Formula & Space group & Case & Theory & Remark & Density of states within about 0.2 eV of the Fermi energy [states/eV per atom] \\
\hline
WReSSe3 & Pmn21 & sheet, 1 layer & r²SCAN+D3(BJ) & doubtful: the cells may differ in a second way, such as a distortion that only some of them made, so their differences needn't come from the stated change & 0.448 \\
HfPd$_{2}$Au$_{6}$ & - & film with its surfaces parallel to the (100) planes, about 12 Å thick, orientation given in the ordered crystal's axes, with copper in place of the outermost gold & HSE06 & - & 0.319 \\
TiNbGe$_{2}$Si$_{2}$(100) & No. 5 & thickness t = 6.4 Å & r2SCAN & - & 0.511 \\
Ta$_{2}$Pt(110) & No. 139 & thickness t = 9.9 Å & TM & - & 1.074 \\